First-principles data

Experimentally, Co2SiO4 (spinel, Fd-3m) has a density of 5.17 g/cm³. Experimentally, Co2SiO4 (γ (spinel), Fd-3m) has a = 8.139 Å (296 K, X-ray diffraction). With PBE, we obtain for spinel Co2SiO4 (in the ferromagnetic phase) a lattice constant a of 8.157 Å, a density of 5.139 g/cm³ and a mean distance to the nearest neighbour of 1.788 Å.